Q: What does r²SCAN+rVV10 give for Nb3TeBrCl6 (space group P3m1)?
A: The density is 4.20 g/cc, the decomposition energy (negative if stable) is 7 meV per atom and the E$_{coh}$ is 4.40 eV per atom.

Task: estimate the r2SCAN result for GeSiZr (space group Fdd2).
Answer: ΔE$_{f}$ -0.5 eV per atom